First-principles data

formula  space group  theory  result
Sr39LaCu15HgO64  Cm  r²SCAN+U  density ρ 5.57 g/cc
Pd6Si  Cmcm  r2SCAN meta-GGA  density ρ 10.71 g/cc; decomposition energy (negative if stable) 44 meV atom⁻¹; cohesive energy per atom 4.49 eV per atom; density of states at the Fermi energy 0.45 per eV per atom